Computed values

## ferroelectric LiO$_3$Ta (R3c), erbium replacing tantalum
DFT-HSE06 results
shortest Er–O bond length, q = +4: 2.05 Å
displacement of Er from the lattice site in charge state +4: 0.18 Å
shortest Er–O bond length, q = +3: 2.08 Å
displacement of Er from the lattice site in charge state +3: 0.14 Å
shortest Er–O bond length, q = +2: 2.09 Å
displacement of Er from the lattice site in charge state +2: 0.11 Å